First-principles data

1. rhombohedral Cl6 In2 K1 Y1 (R3, No. 146), +1.5% shear deformation between [1-100] and [0001]: DFT-PBEsol (remark: doubtful) electron effective mass 1.67 m_0
2. orthorhombic Ca1 Mg1 O10 Ti4 (Amm2, No. 38), uniaxial [001] strain of +1%, laterally clamped: DFT-PBEsol (remark: doubtful) electron effective mass 1.26 m_0
3. monoclinic Pt1 Se6 Sn1 Ti1 (Cm, No. 8): rev-vdW-DF2 electron effective mass 0.82 m_0
4. rhombohedral Mg2 S3 Se1 Zn2 (R3m, No. 160): SCAN+rVV10 electron effective mass 0.21 m_0
5. monoclinic Al5 As2 P3 (C2, No. 5), with the lattice vectors of Ga<sub>5</sub>P<sub>3</sub>As<sub>2</sub>: DFT-r2SCAN (remark: doubtful) electron effective mass 0.32 m_0
6. monoclinic tantalum pentoxide (C2/m, No. 12), under biaxial strain of -2.25% in the (010) plane, other dimensions fixed: DFT-HSE06 electron effective mass 0.69 m_0
7. monoclinic C<sub>10</sub>H<sub>8</sub>I<sub>2</sub>N<sub>2</sub>Pd (C2/c, No. 15): DFT-HSE06 electron effective mass 2.38 m_0
8. rhombohedral Al7 P4 Sb3 (R3, No. 146): mBJ electron effective mass 0.36 m_0
9. monoclinic tin(II) oxalate (C2/c, No. 15), biaxially strained by -1% in the (001) plane: rev-vdW-DF2 (remark: doubtful) electron effective mass 4.07 m_0
10. tetragonal sulfur trioxide (P-42<sub>1</sub>c, No. 114), pressurized to 1 GPa: N12 electron effective mass 0.90 m_0
11. monoclinic As1 Lu1 O6 Sr2 (C2/m, No. 12): DFT-r2SCAN electron effective mass 0.41 m_0
12. orthorhombic Al1 As2 B4 P3 (Imm2, No. 44): MS0 electron effective mass 0.47 m_0